DFT results

zinc-blende GeSi, vanadium-for-Si substitution, ordered model, charge -1, 2 unpaired electrons; DFT-HSE06 (remark: from a small supercell, whose images affect the defect strongly); distance from V to Ge (the 4 nearest Ge): 2.46 Å; stretching force constant between V and Ge (the 4 nearest Ge): 8.2 eV/Å²